m-HfO2, W-for-Hf substitution adjacent to a C-for-O substitution, charge -1, at a 4-fold site of O, C1 symmetry, local vibrational mode: the only one, mainly a stretch of W-C / RPBE at r2SCAN's lattice (remark: its lab check passed, but had no case like this) / harmonic wavenumber ν̃: 959 cm⁻¹
otherwise chlorine-saturated 2×1 silicon (001) surface, band of the bend of SeH bonded to Si (one mode per cell) at the reacting site after the step H2Se(g) → SeH* + H* (at the two atoms of one dimer (bare Si and bare Si)), cell area 2.4 nm² / r2SCAN+rVV10 (remark: the product may have lower forms) / band position (harmonic approximation): 672 cm⁻¹ / harmonic frequency with H replaced by D: 493 cm⁻¹
β-Ga2O3, H at an interstitial site adjacent to a Ga vacancy, charge -1, at a 4-fold site of Ga, Cs symmetry, local vibrational mode: the highest of 2, mainly a stretch of O-H / PBEsol at r2SCAN's lattice / harmonic wavenumber ν̃: 3390 cm⁻¹
β-Si3N4(0001) with 6.0 NH2 and 6.0 NH per nm², band of the rock of NH2 bonded to Hf and Si (mixed with the twist of NH2 bonded to Hf and Si; one mode per cell) at the reacting site after the step N-H* + Hf(OMe)4 → N-Hf(OMe)3* + MeOH, 1.5 nm² cell / rev-vdW-DF2 (remark: such values missed their lab check in r2SCAN+rVV10; the product may have lower forms; less sure, as it couples to atoms that were held) / band position (harmonic approximation): 840 cm⁻¹
clean Si0.75Ge0.25(001)-2×1, band of the Si-H stretch of SiH2 bonded to two Si (2 modes per cell) at the reacting site after the step Si2H6(g) → Si2H5* + H* (at the two atoms of one dimer (bare Si and bare Si)), cell area 2.4 nm² / rev-vdW-DF2 (remark: the product may have lower forms) / intensity-weighted average harmonic wavenumber: 2107 cm⁻¹
(101)-oriented alpha-cristobalite SiO2 with 4.9 Q3 Si-OH surface sites per nm², band of the torsion of OH bonded to Si (one mode per cell) at the reacting site before the step O-MoCl4* + H2O → O-MoCl3(OH)* + HCl (earlier: MoCl5 binds at O-H and loses Cl as HCl), cell area 1.6 nm² / rev-vdW-DF2 (remark: such values missed their lab check in r2SCAN+rVV10) / band position (harmonic approximation): 504 cm⁻¹
corundum (Al2O3), H at an interstitial site adjacent to a Ga-for-Al substitution, charge +1, C1 symmetry, local vibrational mode: the 3rd highest of 3, a bend or wag of H across its bond to O / HSE06 at r2SCAN's lattice (remark: may lie within the host's longitudinal optical band) / harmonic wavenumber ν̃: 933 cm⁻¹
AlN(10-10) with NH2 and H coadsorbed one per site on all first-layer Al and N atoms respectively, band of the antisymmetric C-H stretch of CH3 bonded to Si (6 modes per cell) at the reacting site after the step N-H* + SiMe3(NMe2) → N-SiMe3* + HNMe2, cell area 0.9 nm² / r2SCAN+rVV10 (remark: the product may have lower forms) / intensity-weighted average harmonic wavenumber: 3088 cm⁻¹ / anharmonicity-corrected wavenumber (Morse model): 2960 cm⁻¹ / harmonic frequency with H replaced by D: 2283 cm⁻¹
(2×1)-reconstructed Ge(100) surface with each dimer atom capped by a single H, band of the bend of GeH bonded to three Ge (2 modes per cell) at the reacting site before the step Ge-H* + HfCl4 → Ge-Cl* + HfHCl3, cell area 1.3 nm² / DFT-PBEsol / intensity-weighted average harmonic wavenumber: 527 cm⁻¹
gaseous GaHF2, name: difluorohydridogallium / ωB97X-D3(BJ) / harmonic frequency ω_1 (of 6 modes, lowest first): 209 cm⁻¹ / harmonic frequency ω_2 (of 6 modes, lowest first): 483 cm⁻¹ / harmonic frequency ω_3 (of 6 modes, lowest first): 584 cm⁻¹ / harmonic frequency ω_4 (of 6 modes, lowest first): 694 cm⁻¹ / harmonic frequency ω_5 (of 6 modes, lowest first): 716 cm⁻¹ / harmonic frequency ω_6 (of 6 modes, lowest first): 2127 cm⁻¹
wurtzite GaN (P63mc), N self-interstitial adjacent to a S-for-N substitution, charge 0, Cs symmetry, local vibrational mode: the highest of 4, shared by the defect's N and S / DFT (r2SCAN) / harmonic wavenumber ν̃: 937 cm⁻¹ / harmonic frequency with ³⁴S substituted for the defect's ³²S: 930 cm⁻¹ / harmonic LVM frequency (defect nitrogen as ¹⁵N instead of ¹⁴N): 916 cm⁻¹
HfZrO4 (Pc), Y on Zr's site next to interstitial H, polar orthorhombic phase, Hf and Zr in alternate (001) planes, charge 0, C1 symmetry, local vibrational mode: the highest of 3, mainly a stretch of O-H / HSE06 at r2SCAN's lattice / harmonic wavenumber ν̃: 3652 cm⁻¹
4H-SiC (P63mc), Ga on Si's site next to interstitial H, 4H polytype, charge 0, C1 symmetry, local vibrational mode: the 3rd highest of 3, a bend or wag of H across its bond to C, in a phonon gap / HSE06 at r2SCAN's lattice (remark: its lab check passed, but had no case like this) / harmonic wavenumber ν̃: 669 cm⁻¹